DFT results

compound, symmetry, functional, remark, θD from elastic constants [K]
orthorhombic Ta6W5Al intermetallic, "Immm, orthorhombic", GGA-PBEsol, -, 313.4
orthorhombic copper rhenium cobalt silicide (Cu2ReCo3Si3), "Amm2, orthorhombic", MACE-MPA-0 (machine-learned potential), doubtful: it relaxed to a cell whose proportions differ from the given one's by over 8%, 366.1
triclinic Ag2HPS4, "P1, triclinic", GGA-PBEsol, -, 195.2
IrRh2Pt, R-3m, GGA-PBEsol, -, 419.8
orthorhombic LaPtPd4 intermetallic, "Cmmm, orthorhombic", GGA-PBEsol, -, 293.1
monoclinic manganese aluminum boride (MnAlB), "C2/m, monoclinic", GGA-PBEsol, -, 784.8
Ba3Zn4Ge2, C2/m, GGA-PBEsol, -, 216.6
Ga3AlP2As2, Fmm2, HSE06 hybrid DFT, -, 408.0
Al4NPAs2, I-42m, GGA-PBEsol, -, 480.1
AgZn2GaS4, I-42m, GGA-PBEsol, -, 308.2
rhombohedral Sc2SiTe, "R-3m, rhombohedral", GGA-PBEsol, -, 349.0
orthorhombic YbAgIn2 intermetallic, "Cmcm, orthorhombic", GGA-PBEsol, -, 216.7